Calculated properties

a free-standing (010) film of 4 cation layers cut from polar orthorhombic (Pca21) Hf0.5Zr0.5O2, polar axis c, Hf and Zr in alternate planes, bare | r²SCAN on r²SCAN+rVV10 geometries (remark: not checked against measurements; it may have no barrier to the lower form; only metastable) | surface energy per unit area (mean of both faces) 1.94 J/m^2 | relative energy ΔE referenced to monoclinic P21/c bulk 860.4 meV per cation | magnitude of the vacuum-level offset between the two faces 0.00 eV